Simulation summary

Crystal; Symmetry; Case; Functional; Remark; E_b of interstitial F to the vacancy (no ZPE, E_b > 0 for attraction) [eV]; Trapping energy of interstitial fluorine at the vacancy (positive if trapping is favourable, including r2SCAN zero-point energy) [eV]
Nb4N3; I4/mmm; F trapped at a vacancy of Nb, the lowest of the inequivalent Nb sites, F next to 5 Nb and 12 N; PBEsol on rescaled r²SCAN geometries; "not checked against measurements; the lowest interstitial has a host atom off its site, which may take a high barrier to reach"; 1.75; 1.75